| Compound | Functional | Ideal work of separation [J m⁻²] | Shortest nearest-neighbour distance across the interface [Å] | Interfacial dipole [eV] |
|---|---|---|---|---|
| hexagonal ZnO(10$\bar{1}$0)/trigonal CaZn$_{2}$As$_{2}$(10$\bar{1}$1) interface | r2SCAN+rVV10 | 1.15 | 2.01 | 0.445 |